Calculated properties

Ti2RuNi2Pt5 in P4/mmm by PET-OMat-S (machine-learned potential) -> lowest optical phonon at the zone centre (negative if imaginary) 42.45 cm⁻¹
Li2Ba2AsBi in P-6m2 by PET-OMat-S (machine-learned potential) -> lowest optical phonon at the zone centre (negative if imaginary) 57.64 cm⁻¹